crystal	system	method	remark	result
the gas-phase ion-pair formation e⁻ + W(NH2)3 → W(NH2)2⁺ + NH2⁻ + e⁻	-	CCSD(T)//ωB97X-D3(BJ)	not checked against measurements	thermodynamic threshold (T = 0 K) 9.90 eV
aqueous cleavage of the Si-O bond of Si(OSi(OH)3)2F-OSi(OH)3 (a cluster model of SiO2) by acid hydrolysis with H3O⁺	3 extra explicit H2O, [etchant] = 1 M, associative pathway	PBE0-D3(BJ)/SMD//B3LYP-D4	this method missed its lab check; in ωB97M-V/SMD it lies below a neighboring minimum, so is no barrier from that side; probably too high, as the hydronium must stay beside the bond	Gibbs energy ΔG of transition state 2 (transfer of hydrogen) relative to the infinitely separated reactants at 25 °C 89.8 kJ/mol; Gibbs energy of the third activated complex (breaking of the Si-O bond and transfer of H) minus that of the separated reactants at 25 °C 87.7 kJ/mol